Formula	Case	Functional	Remark	TS Si···H distance (bond cleavage) [Å]	ν‡ (magnitude of the imaginary frequency, fixed slab) [cm-1]	Total net Bader charge of the adsorbed species in the TS geometry [e]	ZPE difference between transition state and initial state [eV]
the reaction SiHOC(CF3)(CHC(CF3)(O))* → SiOC(CF3)(CHC(CF3)(O))* + H* on Rh(100)	-	rev-vdW-DF2	further bonds break past the saddle	1.58	359	-0.15	-0.06
SiHCl3* → SiCl3* + H* on C-precovered, Si-terminated Mo3Si(110) (8.9 C/nm²)	lateral cell area: 1.35 nm²	rev-vdW-DF2	the surface itself rearranges; may include a further rebuilding of the surface	1.75	101	-0.49	-0.10